Calculated properties

Compound	Case	Method	Remark	Harmonic wavenumber [cm-1]	Harmonic wavenumber with D in place of H [cm-1]
α-cristobalite SiO2(101) with 4.9 single silanols per nm²	band of the O-H stretch of weakly hydrogen-bonded OH bonded to Si (one mode per cell) at the reacting site before the step O-SiH2I* + H2O → O-SiH2(OH)* + HI (earlier: SiH2I2 binds at O-H and loses I as HI), 1.6 nm² cell	r2SCAN+rVV10	such values missed their lab check in r2SCAN+rVV10	3694	2691